First-principles data

first transition state in the aqueous cleavage of the Si-O bond of SiH3-OSiH3 (a cluster model of hydrogen silsesquioxane) by OH⁻, 3 further explicit waters, etchant at 1 mol/L, associative path; at this point: Si-O forms and H transfer by B3LYP-D4/C-PCM => Si–O distance to the leaving group 1.740 Å, magnitude of the imaginary frequency ν‡ 191 cm-1, r(Si–O, forming) 2.122 Å, entering group–reaction centre–leaving group angle 177 deg
fourth transition state in the aqueous cleavage of the Si-O bond of SiF3-OSiH3 (a cluster model of SiO2) by HF with HCl, 3 further explicit waters, etchant at 1 mol/L, its parts already together, associative path; at this point: Si-O breaks and H transfer by B3LYP-D4/C-PCM => Si–O distance to the leaving group 3.356 Å, magnitude of the imaginary frequency ν‡ 56 cm-1
second intermediate in the aqueous cleavage of the Si-O bond of Si(CH=CH2)(OH)2-OSiH3 (a cluster model of a low-k film or a silane's monolayer) by water (helped by H3PO4), 3 further explicit waters, etchant at 1 mol/L, associative path; at this point: adduct by B3LYP-D4/C-PCM => Si–O distance to the leaving group 1.844 Å
first intermediate in the aqueous cleavage of the Si-O bond of Si(OH)3-OSiH3 (a cluster model of SiO2) by water (helped by H2PO4⁻), 3 further explicit waters, etchant at 1 mol/L, associative path; at this point: adduct by B3LYP-D4/C-PCM => Si–O distance to the leaving group 1.721 Å
the third transition state in the aqueous cleavage of the Si-O bond of Si(OH)3-OSi(OH)3 (a cluster model of SiO2) by water, 2 further explicit waters, in pure water, associative path; at this point: Si-O breaks and H transfer by B3LYP-D4/C-PCM => Si–O distance to the leaving group 1.872 Å, magnitude of the imaginary frequency ν‡ 364 cm-1
third transition state in the aqueous cleavage of the Si-O bond of Si(OH)2F-OSiH3 (a cluster model of SiO2) by acid hydrolysis with H3O⁺, 2 further explicit waters, etchant at 1 mol/L, associative path; at this point: Si-O breaks by B3LYP-D4/C-PCM => Si–O distance to the leaving group 2.297 Å, magnitude of the imaginary frequency ν‡ 131 cm-1
second transition state in the aqueous cleavage of the Si-O bond of Si(OH)F2-OSiH3 (a cluster model of SiO2) by water (helped by acetic acid), 3 further explicit waters, etchant at 1 mol/L, associative path; at this point: 2 H transfers by B3LYP-D4/C-PCM => Si–O distance to the leaving group 1.671 Å, magnitude of the imaginary frequency ν‡ 741 cm-1
intermediate in the aqueous cleavage of the Si-O bond of Si(CH3)-O at a corner of the cage Si4O6, whose other corners bear H (a cluster model of a low-k organosilicate) by F⁻, 3 further explicit waters, etchant at 1 mol/L, associative path; at this point: adduct by B3LYP-D4/C-PCM => Si–O distance to the leaving group 1.698 Å, Si-F bond length (entering group) 1.755 Å, angle between the newly formed bond and the leaving-group bond 90 deg